Simulation summary

low-density non-crystalline InGaZnO$_4$ (mass density 5.24 g/cm³), O atom (bonded to 2 Ga and 1 Zn; 3.39 Å from the defect) at interstitial H (charge +1; as a hydroxyl; nearest metals Ga at 2.4 Å, Ga at 2.5 Å, Zn at 2.9 Å, Zn at 3.1 Å and Ga at 3.2 Å) by LAK on r²SCAN geometries (remark: such values missed their lab check; a learned potential made the glass) => electric quadrupole coupling constant C_Q of the O-17 nucleus 4.11 MHz